compound	space group	functional	result
Li7NpO6	R3, #146	r2SCAN+U	opposite-spin valence band edge below the VBM 1.43 eV; energy of the other spin channel's band edge above the conduction band minimum 0.62 eV
MnTa3S6	P6322, #182	r2SCAN	mean Mn Bader volume 11.0 Å3; mean Ta Bader volume 13.1 Å3; mean S Bader volume 22.2 Å3